At the transition-state theory on r2SCAN+rVV10 level, the reaction O-H* + MoCl5 → O-MoCl4* + HCl at a full inhibitor layer of HCOOH (bound by HCOOH + OH* → CHO2* + H2O; 4.1 per nm²), less one molecule per cell, on a-SiO2 (4.1 OH/nm²) (surface cell area 1.45 nm², p = 10 Pa) (remark: not checked against measurements; one patch of a glass that a learned potential made; the slab has a lower form; with estimated vibrations) shows a log10 of the net rate per site in s⁻¹, ignoring competing reactions (250 °C) of -7.6, a log10 of the net rate per site in s⁻¹, ignoring competing reactions (400 °C) of -6.2 and a log10 of the net rate per site in s⁻¹, ignoring competing reactions (550 °C) of -5.2.